DFT results

## CaAl2Si2-type BaCd2As2 in P-3m1
DFT-PBEsol results
bulk modulus B: 51 GPa

## zinc-blende AlP in F4̄3m, +0.8% uniaxial strain along [001]
DFT-PBEsol results
bulk modulus B: 86 GPa
expt.: unstrained AlP (F-43m): bulk modulus 95 GPa